Simulation summary

RhAl (CsCl prototype), Σ3 (112)[1-10] symmetric tilt grain boundary, Ta on Al site, solute swapped for an Al atom 1.3 Å from the plane of the boundary, one per 0.87 nm² of boundary area; r²SCAN (remark: not checked against measurements); segregation energy E_seg (zero: solute substituting in bulk RhAl, negative: bound) -0.46 eV